Simulation summary

| formula | symmetry | system | method | remark | result |
|---|---|---|---|---|---|
| (010) Co2Hf3Ge4 surface | C2/m | 4.0 Å film | HSE06 | doubtful: it includes the strain energy of another functional's geometry | surface energy 1.61 J/m2 |
| AuInBi | C2/m | - | PET-MAD-S 1.6 (machine-learned potential) | - | shear modulus (Hill average) 12.21 GPa; Young's modulus (Hill average) 34.27 GPa; Poisson's ratio (Hill average) 0.403; longitudinal speed of sound in a polycrystal 2.599 km/s; transverse speed of sound in a polycrystal 1.048 km/s; elastic Debye temperature 119.4 K |
| Ge5S2SeTe2 | P1 | neutral Ge-on-Se antisite, 50-atom cell | LDA | - | calculated gap between filled and empty levels 0.000 eV |
| BaMgCu2 | R-3m | - | HSEsol | - | density of states within about 0.4 eV of the Fermi level 0.453 states/eV per atom |
| (101) Rb2Hg2SnI4 surface | I4/mmm | 18.8 Å film | rMS-RPBEl | - | ionization potential 4.35 eV |
| niobium oxytribromide | P-42_1m | neutral point defect V(Br) (1-fold site), 40-atom cell | TASK | - | net spin moment of the cell 0.997 μB; largest spin moment on one atom 0.524 μB |
| TaMo10 | C2/m | - | SG4 | - | density of states within about 0.4 eV of the Fermi level 0.584 states/eV per atom |
| RuIr2Co2 | R-3m | - | r²SCAN+rVV10 | - | magnetic moment 0.95 μB/atom |
| zirconium tetrachloride | P2/c | - | rev-vdW-DF2 | doubtful | electron effective mass 2.98 m_e |
| ordered In0.6Ga0.4P | I-4m2 | - | PBEsol | doubtful | mean electronic relative permittivity 11.53; long-wavelength refractive index (mean over directions) 3.395 |
| (10-10) Hf3Pt2NiAl3 surface | P-62m | 18.3 Å film | PBEsol | - | work function 4.12 eV |
| bcc Fe | Im-3m | Pd substituting for Fe, 12.5% Pd | HSE06 | - | density of states within about 0.4 eV of the Fermi level 0.472 states/eV per atom; spin polarisation near the Fermi level -51.14 %; net spin moment of the cell 21.09 μB; largest spin moment on one atom 3.198 μB |